Compound; Space group; Case; Functional; Remark; Result
rutile MgF₂; P4₂/mnm, #136; C-for-F substitution, at the chemical-potential limit giving the lowest formation energy, Δμ(C) = 0 eV, Δμ(F) = -5.76 eV (elemental references); r2SCAN with HSE06 band edges; "an unsure finite-size correction; not checked against measurements"; "formation energy with Fermi level at valence band top (charge +4) -6.03 eV; formation energy with Fermi level at valence band top (charge +3) -5.55 eV; formation energy with Fermi level at valence band top (charge -3) 31.53 eV"
β-Si₃N₄; P6₃/m, #176; Re-for-Si substitution, chemical potentials referenced to the elemental phases; DFT-HSE06; "a hybrid suits this metal reservoir poorly; not checked against measurements"; "formation energy with Fermi level at valence band top (charge -3) 18.68 eV; formation energy with Fermi level at valence band top (charge -4) 23.42 eV"
ZrO2; Pca21; H on O's site, on the 4a site with 3 Zr + 1 O neighbours at a mean 2.23 Å, in the growth that favours it most, with chemical potentials relative to the elements of -0.71 eV for H and -5.35 eV for O; r2SCAN with HSE06 band edges; not checked against measurements; "formation energy with Fermi level at valence band top (charge +1) -3.52 eV; formation energy with Fermi level at valence band top (charge -1) 6.04 eV; formation energy with Fermi level in mid gap -0.77 eV"
tetragonal BaTiO₃; -; B-for-O substitution, Wyckoff site 1b, coordination number 2 with Ti ligands, mean distance 2.05 Å, optimal growth conditions for this dopant, elemental-referenced chemical potentials -0.75 eV (B) and -4.61 eV (O); r2SCAN with HSE06 band edges; "the perfect host is probably unstable at 0 K; an unsure finite-size correction; not checked against measurements"; formation energy with Fermi level at valence band top (charge +5) -12.01 eV
In3AlAs4; P-43m; interstitial W, an ordered alloy, in the growth that favours it most, with chemical potentials relative to the elements of 0 eV for W; r2SCAN+rVV10 with HSE06 band edges; "a lower state may be missing; the defect may not keep this charge in a larger cell; an unsure finite-size correction; not checked against measurements"; formation energy with Fermi level at valence band top (charge +5) 3.80 eV
romarchite (SnO); -; Ga-for-Sn substitution, at the chemical-potential limit giving the lowest formation energy, Δμ(Ga) = -0.97 eV, Δμ(Sn) = 0 eV (elemental references); r2SCAN+rVV10 with HSE06 band edges + a hydrogenic model with r2SCAN's band mass; "an unsure finite-size correction; not checked against measurements"; formation energy with Fermi level at valence band top (charge 0) 1.51 eV
wurtzite ZnO; -; Na-for-Zn substitution, at the chemical-potential limit giving the lowest formation energy, Δμ(Na) = -1.72 eV, Δμ(Zn) = -2.18 eV (elemental references); r2SCAN with HSE06 band edges; not checked against measurements; "formation energy with Fermi level at valence band top (charge -1) 2.35 eV; formation energy with Fermi level in mid gap 1.08 eV"
ZnInGaO4; R3m; interstitial As, in the growth that favours it most, with chemical potentials relative to the elements of 0 eV for As; r2SCAN with HSE06 band edges; "a lower state may be missing; not converged with the cell's size; an unsure finite-size correction; not checked against measurements"; formation energy with Fermi level at valence band top (charge +4) -3.39 eV
antimonselite (Sb₂Se₃); -; H-for-Se substitution, at the 4c position, 3 × Sb at ⟨d⟩ = 2.87 Å, under the growth limit most favourable to the dopant (Δμ_H = -0.71 eV, Δμ_Se = -0.48 eV, zero = pure element); r2SCAN+rVV10 with HSE06 band edges; not checked against measurements; "formation energy with Fermi level at valence band top (charge +1) 0.81 eV; formation energy with Fermi level at valence band top (charge 0) 1.89 eV; formation energy with Fermi level at valence band top (charge -1) 2.77 eV; formation energy with Fermi level in mid gap 1.52 eV"
diamond-cubic Ge; -; Mg at an interstitial site, under the most favourable growth conditions for the dopant, Δμ_Mg = -0.53 eV relative to the elemental phase; r2SCAN with HSE06 band edges + a hydrogenic model with r2SCAN's band mass; "an unsure finite-size correction; a lower state may be missing; not checked against measurements"; "formation energy with Fermi level at valence band top (charge +1) 2.41 eV; formation energy with Fermi level at valence band top (charge 0) 3.17 eV"
bixbyite In2O3; Ia-3; interstitial Ni, in the growth that favours it most, with chemical potentials relative to the elements of 0 eV for Ni; r2SCAN with HSE06 band edges; "a lower state may be missing; not checked against measurements"; "formation energy with Fermi level at valence band top (charge +2) -2.79 eV; formation energy with Fermi level in mid gap -0.18 eV"
anatase TiO₂; I4₁/amd, #141; Ba-for-Ti substitution, at the chemical-potential limit giving the lowest formation energy, Δμ(Ba) = -6.29 eV, Δμ(Ti) = -7.8 eV (elemental references); r2SCAN with HSE06 band edges; "not converged with the cell's size; not checked against measurements"; "formation energy with Fermi level at valence band top (charge 0) 6.45 eV; formation energy with Fermi level at valence band top (charge -1) 8.76 eV; formation energy with Fermi level at valence band top (charge -2) 10.31 eV; formation energy with Fermi level in mid gap 6.45 eV"
sinoite (Si₂ON₂); -; Fe-for-Si substitution, at the chemical-potential limit giving the lowest formation energy, Δμ(Fe) = 0 eV, Δμ(Si) = -1.69 eV (elemental references); r2SCAN with HSE06 band edges; "an unsure finite-size correction; not checked against measurements"; "formation energy with Fermi level at valence band top (charge -2) 10.53 eV; formation energy with Fermi level at valence band top (charge -3) 17.47 eV; formation energy with Fermi level at valence band top (charge -4) 24.43 eV"
cristobalite-like GeSe2; I-42d; Fe on Ge's site, in the growth that favours it most, with chemical potentials relative to the elements of -0.64 eV for Fe and -0.53 eV for Ge; r2SCAN+rVV10 with HSE06 band edges; "the defect may not keep this charge in a larger cell; not checked against measurements"; formation energy with Fermi level at valence band top (charge +2) 1.35 eV
corundum-type Ga₂O₃; -; Mg at an interstitial site, under the most favourable growth conditions for the dopant, Δμ_Mg = -3.07 eV relative to the elemental phase; r2SCAN with HSE06 band edges + a hydrogenic model with r2SCAN's band mass; "a lower state may be missing; not checked against measurements"; "formation energy with Fermi level at valence band top (charge +1) 0.75 eV; formation energy with Fermi level at valence band top (charge 0) 5.37 eV"
zinc-blende GaSb; -; Sn-for-Ga substitution, at the chemical-potential limit giving the lowest formation energy, Δμ(Sn) = -0.01 eV, Δμ(Ga) = -0.42 eV (elemental references); r2SCAN+rVV10 with HSE06 band edges + a hydrogenic model with r2SCAN's band mass; "an unsure finite-size correction; not checked against measurements"; formation energy with Fermi level at valence band top (charge 0) 0.81 eV
HfO₂; Pca2₁, #29; Pb-for-Hf substitution, at the chemical-potential limit giving the lowest formation energy, Δμ(Pb) = -1.39 eV, Δμ(Hf) = -9.15 eV (elemental references); r2SCAN with HSE06 band edges; not checked against measurements; "formation energy with Fermi level at valence band top (charge 0) 1.29 eV; formation energy with Fermi level at valence band top (charge -1) 4.38 eV; formation energy with Fermi level at valence band top (charge -2) 7.29 eV; formation energy with Fermi level in mid gap 1.20 eV"
GaAl7N8; Cm; La on Ga's site, an ordered alloy, in the growth that favours it most, with chemical potentials relative to the elements of -2.21 eV for La and -0.27 eV for Ga; r2SCAN with HSE06 band edges + a polaron self-interaction correction; "not converged with the cell's size; not checked against measurements"; formation energy with Fermi level at valence band top (charge +1) 2.58 eV
cubic Sc₂O₃; Ia3̄, #206; Cr at an interstitial site, under the most favourable growth conditions for the dopant, Δμ_Cr = 0 eV relative to the elemental phase; r2SCAN with HSE06 band edges; "a lower state may be missing; the defect may not keep this charge in a larger cell; an unsure finite-size correction; not checked against measurements"; formation energy with Fermi level at valence band top (charge +6) -7.15 eV
zircon-type HfSiO₄; -; Y-for-Hf substitution, at the chemical-potential limit giving the lowest formation energy, Δμ(Y) = -8.58 eV, Δμ(Hf) = -9.45 eV (elemental references); r2SCAN with HSE06 band edges + a polaron self-interaction correction; not checked against measurements; formation energy with Fermi level at valence band top (charge 0) 2.15 eV
β-MoSi₂; P6₂22, #180; H-for-Si substitution, at the chemical-potential limit giving the lowest formation energy, Δμ(H) = -0.71 eV, Δμ(Si) = -0.49 eV (elemental references); r2SCAN with HSE06 band edges + a hydrogenic model with r2SCAN's band mass; "an unsure finite-size correction; not checked against measurements"; "formation energy with Fermi level at valence band top (charge -1) 1.53 eV; formation energy with Fermi level at valence band top (charge -2) 1.54 eV"
ferroelectric LiTaO₃; -; Mg at an interstitial site, under the most favourable growth conditions for the dopant, Δμ_Mg = -1.58 eV relative to the elemental phase; r2SCAN with HSE06 band edges; "a lower state may be missing; not checked against measurements"; formation energy with Fermi level at valence band top (charge +1) -2.70 eV
alpha-Al2O3; R-3c; interstitial Ar, with the pure elements as reservoirs; DFT-HSE06; "a lower state may be missing; the guest may have taken a host atom's site; not checked against measurements"; formation energy with Fermi level at valence band top (charge +2) 7.54 eV
C-type Y₂O₃; -; Ti at an interstitial site, under the most favourable growth conditions for the dopant, Δμ_Ti = 0 eV relative to the elemental phase; r2SCAN with HSE06 band edges; "a lower state may be missing; not checked against measurements"; "formation energy with Fermi level at valence band top (charge +2) -5.19 eV; formation energy with Fermi level at valence band top (charge +1) -1.20 eV"
alpha-quartz SiO2; P3221; Br on O's site, in the growth that favours it most, with chemical potentials relative to the elements of -1.15 eV for Br and -4.53 eV for O; r2SCAN with HSE06 band edges; "not converged with the cell's size; not checked against measurements"; "formation energy with Fermi level at valence band top (charge +1) -2.03 eV; formation energy with Fermi level at valence band top (charge 0) 3.38 eV; formation energy with Fermi level at valence band top (charge -1) 8.87 eV; formation energy with Fermi level in mid gap 1.87 eV"
zinc-blende GaAs; F4̄3m, #216; Mo-for-Ga substitution, at the chemical-potential limit giving the lowest formation energy, Δμ(Mo) = -0.36 eV, Δμ(Ga) = -0.65 eV (elemental references); r2SCAN with HSE06 band edges; not checked against measurements; "formation energy with Fermi level at valence band top (charge +1) 1.62 eV; formation energy with Fermi level at valence band top (charge 0) 2.58 eV; formation energy with Fermi level at valence band top (charge -1) 3.63 eV; formation energy with Fermi level at valence band top (charge -2) 5.50 eV; formation energy with Fermi level in mid gap 2.30 eV"
A-La₂O₃; -; Si at an interstitial site, under the most favourable growth conditions for the dopant, Δμ_Si = -0.27 eV relative to the elemental phase; r2SCAN with HSE06 band edges; "a lower state may be missing; not checked against measurements"; "formation energy with Fermi level at valence band top (charge +3) -6.11 eV; formation energy with Fermi level at valence band top (charge +2) -3.40 eV; formation energy with Fermi level at valence band top (charge +1) 1.07 eV; formation energy with Fermi level at valence band top (charge 0) 4.87 eV"
As2Se3; C2/m; N on Se's site, on the 4i site with 3 As neighbours at a mean 2.59 Å, in the growth that favours it most, with chemical potentials relative to the elements of -1.03 eV for N and -0.2 eV for Se; r2SCAN+rVV10 with HSE06 band edges; not checked against measurements; "formation energy with Fermi level at valence band top (charge +1) 3.35 eV; formation energy with Fermi level at valence band top (charge -1) 3.18 eV; formation energy with Fermi level in mid gap 2.65 eV"
CuAu-ordered Ga₀.₅Al₀.₅As; -; Y-for-Ga substitution, atomically ordered alloy, growth limit most favourable to defect formation, yttrium and gallium chemical potentials of -3.64 and -0.9 eV, respectively, measured from the elements; r2SCAN with HSE06 band edges; not checked against measurements; "formation energy with Fermi level at valence band top (charge 0) 2.13 eV; formation energy with Fermi level in mid gap 2.13 eV"
YAG (Y3Al5O12); Ia-3d; interstitial W, in the growth that favours it most, with chemical potentials relative to the elements of 0 eV for W; r2SCAN with HSE06 band edges; "a lower state may be missing; an unsure finite-size correction; not checked against measurements"; "formation energy with Fermi level at valence band top (charge +6) -9.37 eV; formation energy with Fermi level at valence band top (charge +5) -7.98 eV; formation energy with Fermi level at valence band top (charge +4) -6.00 eV; formation energy with Fermi level at valence band top (charge +3) -2.75 eV; formation energy with Fermi level in mid gap 6.50 eV"
wurtzite BeO; P6₃mc, #186; Zn at an interstitial site, chemical potentials referenced to the elemental phases; DFT-HSE06; "a lower state may be missing; not checked against measurements"; "formation energy with Fermi level at valence band top (charge -2) 27.38 eV; formation energy with Fermi level at valence band top (charge -3) 36.04 eV; formation energy with Fermi level at valence band top (charge -4) 44.89 eV"
wurtzite GaN; P6₃mc, #186; Li at an interstitial site, under the most favourable growth conditions for the dopant, Δμ_Li = -0.54 eV relative to the elemental phase; r2SCAN with HSE06 band edges; "a lower state may be missing; not checked against measurements"; "formation energy with Fermi level at valence band top (charge +1) -0.82 eV; formation energy with Fermi level in mid gap 0.79 eV"